## F$_{6}$MoNaTl$_{2}$ in Fm$\bar{3}$m, cubic
r2SCAN+U results
remark: the magnetic order is undecided
saturation magnetization: 0.22 T
FM stabilisation energy against the most favourable competing order: 0.0 meV per magnetic atom

## Sr2CrNbO6 in Fm-3m
DFT (r2SCAN) results
saturation magnetization: 0.00 T

## Ti4Rh3 in I4/mmm
r2SCAN-L results
saturation magnetization: 0.00 T
magnitude of the spin polarisation of the Fermi-level density of states: 0.00 %

## Be$_{2}$Ta in Fd$\bar{3}$m, cubic
r2SCAN-L results
saturation magnetization: 0.00 T
magnitude of the spin polarisation of the Fermi-level density of states: 0.00 %

## CoPt2 in I41/amd
DFT (r2SCAN) results
saturation magnetization: 0.77 T
magnitude of the spin polarisation of the Fermi-level density of states: 40 %
FM stabilisation energy against the most favourable competing order: 22 meV per magnetic atom

## Cs$_{3}$F$_{6}$Mo in Fm$\bar{3}$m, cubic
r2SCAN+U results
remark: the magnetic order is undecided
saturation magnetization: 0.15 T
FM stabilisation energy against the most favourable competing order: 0.0 meV per magnetic atom